According to PBEsol, the point defect O_i[0] in Y3ZnAl2 (P4/mmm) (24-atom cell, chemical potentials of the pure elements) has a formation enthalpy of -5.0 eV.
At the MACE-MPA-0 (machine-learned potential) level, NbAu2Zn3 (P4/mmm) shows an average volume per atom of 16 Å³/atom.
At the PBEsol level, the HfTi2CrC4(010) surface (C2/m) (thickness t = 4.6 Å) shows a work function Φ of 4.0 eV.
According to r²SCAN+D3(BJ), NbGa11Se18 (P1) has a maximum local spin moment of 1.224 μ_B.
At the HSE06 level, Cu2PdCo4Ni (P4/mmm) shows a calculated electronic band gap of 0.0 eV.
According to HSEsol, the (110) surface of Hf3Mn2Pd (P4/mmm) (9.0 Å film) (remark: doubtful: the cells may differ in a second way, such as a distortion that only some of them made, so their differences needn't come from the stated change) has a maximum local spin moment of 3.855 μ_B.
At the r²SCAN+D4 level, the Cs2AgCl7(010) surface (I4/mmm) (thickness t = 15.1 Å) shows an ionization energy of 7.1 eV.
At the PBEsol+D3 level, the AgHg2AlSe4(100) surface (I-42m) (thickness t = 12.0 Å) shows an electron affinity χ of 4.9 eV.
At the optPBE-vdW level, the point defect Mn_Co in ZrCo2Zn (Fm-3m) (1 in every 16 substituted) shows a substitutional energy of 1.0 eV.
According to r²SCAN+SOC, the point defect Ti_V in CsCl-type VRu (1 in every 16 substituted) has an electronic density of states near the Fermi level (within about 0.4 eV) of 1.504 states/eV per atom.
At the r²SCAN+D3(BJ) level, the point defect Sn_P (site 1 of 2) in Cu3P2O8 (R3) (1 in every 4 substituted) (remark: not the ground state) shows a total magnetization of the cell of 5 μ_B and a maximum local spin moment of 0.663 μ_B.
According to SevenNet-l3i5 (machine-learned potential), the point defect Li_i[0] in Cd3Hg2S4Te (Imm2) (30-atom cell, chemical potentials of the pure elements) has a formation enthalpy of -1.2 eV.
According to HSE06, Ta2WMoP4 (P-6m2) has an electronic density of states near the Fermi level (within about 0.4 eV) of 0.353 states/eV per atom.
At the MACE-MPA-0 (machine-learned potential) level, the point defect Li_Au in A15 V3Au (Pm-3n) (1 in every 8 substituted) shows a substitutional energy of 1.7 eV.
According to r²SCAN, the YPd2Zn4(100) surface (P4_2/mnm) (thickness t = 3.7 Å) (remark: doubtful) has an electronic density of states near the Fermi level (within about 0.2 eV) of 0.582 states/eV per atom.
At the r²SCAN level, Mg2Cd2S2TeSe (P4/mmm) shows an average volume per atom of 22 Å³/atom.